Calculated properties

- SrO2 [Pnma]: DD-RSH-CAM with spin-orbit coupling calculated band gap 7.0 eV
- zinc metavanadate [R3]: DFT-r2SCAN ρ 4.49 g/cm^3, energy above the lowest-energy combination of other phases 94 meV atom⁻¹, cohesive energy of the solid 5.34 eV per atom; vs expt.: ZnV2O6 (C2): density 4350 kg/m³